DFT results

According to r²SCAN, Ca5Si2N6 (space group C2/m) has a heat of formation of -1.33 eV per atom.
According to GGA-PBEsol, tetragonal Ba2MgZn2 (space group P4/mbm) has a heat of formation of -0.09 eV per atom.
At the r²SCAN level, BaPtSn3 (space group I4mm) shows a heat of formation of -0.73 eV per atom.
At the r2SCAN+rVV10 level, trigonal MgSnCl6 (space group P312) shows a heat of formation of -1.61 eV per atom.
According to r2SCAN+rVV10, tetragonal Rb3TaS4 (space group P-421c) has a heat of formation of -1.47 eV per atom.
At the r2SCAN+rVV10 level, monoclinic Pb5Mg2O12 (space group C2/m) shows a heat of formation of -1.34 eV per atom.
According to r²SCAN, YRhAl2 (space group Cmcm) has a heat of formation of -0.89 eV per atom.
At the GGA-PBE level, monoclinic CuAl4Sb3Te2 (space group C2) shows a heat of formation of -0.21 eV per atom.
According to r2SCAN+rVV10, monoclinic TlBO3 (space group C2/c) has a heat of formation of -1.69 eV per atom.
According to r²SCAN, EuCu4As2 (space group R-3m) has a heat of formation of -0.44 eV per atom.
According to r2SCAN+rVV10, cubic AgAl5Se8 (space group F-43m) has a heat of formation of -0.87 eV per atom.
At the r2SCAN+rVV10 level, orthorhombic Cd2PdF6 (space group Cmce) shows a heat of formation of -2.14 eV per atom.
According to r²SCAN, Pb (space group Fm-3m) has a heat of formation of 0.00 eV per atom.
At the GGA-PBEsol level, BaSnAs2O6 (space group R-3m) shows a heat of formation of -1.80 eV per atom.
According to r²SCAN, rhombohedral Ba2ZnTeO6 (space group R-3m) has a heat of formation of -2.21 eV per atom.
According to r²SCAN, tetragonal Pd4Sb (space group I4/m) has a heat of formation of -0.34 eV per atom.